Computed values

* RbSbAsF<sub>7</sub> (P-1): HSE06 calculated minimum vertical gap between the valence and conduction bands 5.58 eV
* Na2Mn2O(AsO4)2 (Cm), element: Na: r2SCAN+U energy relative to competing phases after complete removal of sodium 164 meV/atom
* Be2PdS3 (P-4m2): HSEsol mean atomic volume 15.4 Å³ per atom
* SrPt<sub>2</sub>Zn<sub>2</sub> (I4/mmm), non-spin-polarized: r2SCAN calculated band-gap energy 0.00 eV
* Gd6NiAl2 (Immm): r2SCAN E<sub>form</sub> -0.25 eV/atom
* YB<sub>3</sub> (Pbam): PBE magnetic moment 0.00 μB/atom
* MnFe<sub>3</sub>B<sub>4</sub> (Pmc2<sub>1</sub>): PBE calculated band-gap energy 0.00 eV
* VMoB<sub>4</sub> (R3m): PBE D<sub>calc</sub> 6.00 g/cm3, energy above the convex hull of competing phases 42 meV/atom, cohesive energy per atom 6.67 eV/atom, electronic density of states at the Fermi level N(E<sub>F</sub>) 0.32 per eV per atom